DFT results

r2SCAN on r2SCAN+rVV10 geometries predicts that a Cl atom (bonded to B; accepting an H bond from N; one of 2 alike) of intact adsorbed BCl3 on aminated monoclinic HfO2(001), with 3.8 bridging NH2 and 3.8 bridging OH per nm² (coverage 0.95 per nm²) (remark: the surface is metastable, as it has a lower form) has a Cl Bader charge (ground state) of -0.72 e, a q_Bader(Cl) with the core hole (hole charge included) of 0.03 e, an extra electrons in the adsorbate's Bader volumes with the core hole relative to the ground state (overestimate of charge transfer) of 0.15 and a max–min spread in initial-state Cl 2p3/2 chemical shifts among like atoms of 0.22 eV. r2SCAN on r2SCAN+rVV10 geometries predicts that a Cl atom (in AlCl2; bonded to Al) of the adsorbed product of the step O-H* + AlCl3 → O-AlCl2* + HCl on OH-terminated β-Ga2O3(010) with 5.8 terminal and 5.8 bridging hydroxyls per nm² (areal coverage of 0.73 per square nanometer) (remark: the product may have lower forms) has a Cl Bader charge (ground state) of -0.82 e, a q_Bader(Cl) with the core hole (hole charge included) of 0.02 e and an extra electrons in the adsorbate's Bader volumes with the core hole relative to the ground state (overestimate of charge transfer) of 0.16.